Ba$_{3}$Au$_{4}$Cu$_{2}$(001) surface (C2/m, monoclinic), 8.7 Å thick | DFT-LDA | work function: 2.7 eV
V$_{4}$Cr$_{5}$(110) surface (I4/mmm, tetragonal), 12.2 Å thick | HSE06 hybrid DFT | work function: 4.9 eV
AuCu$_{2}$In$_{4}$, slab cut parallel to the (100) plane, roughly 11 angstroms thick, using the ordered phase's crystallographic axes, outermost indium atoms replaced by cadmium | r2SCAN meta-GGA | work function: 4.1 eV
La$_{5}$Ag$_{4}$Cu(101) surface (P4/mmm, tetragonal), 3.6 Å thick | vdW-DF-cx | work function: 2.5 eV
Ag8P (I4/mmm), (110) surface, 12.1 Å film | GGA-PBEsol | work function: 4.5 eV
PtCu$_{4}$(001) surface (I4/m, tetragonal), 3.7 Å thick | HSE06 hybrid DFT (remark: doubtful) | work function: 4.8 eV
ScZrZn$_{2}$(110) surface (Fm$\bar{3}$m, cubic), 7.0 Å thick | GGA-PBEsol | work function: 4.1 eV
Ti$_{5}$MoCu$_{2}$(100) surface (I4/mmm, tetragonal), 11.1 Å thick | GGA-PBEsol | work function: 4.3 eV
ScAu$_{3}$(100) surface (Pmmn, orthorhombic), 4.8 Å thick | GGA-PBEsol | work function: 4.6 eV
Ca$_{3}$Cu$_{4}$Si$_{2}$(010) surface (C2/m, monoclinic), 6.0 Å thick | SG4 | work function: 3.5 eV
Ge$_{2}$SbTe$_{4}$(110) surface (C2/m, monoclinic), 7.8 Å thick | HSE06 hybrid DFT | work function: 4.9 eV
Zr$_{2}$Ni$_{2}$GeSb(110) surface (I$\bar{4}$2d, tetragonal), 8.4 Å thick | HSE06 hybrid DFT | work function: 4.1 eV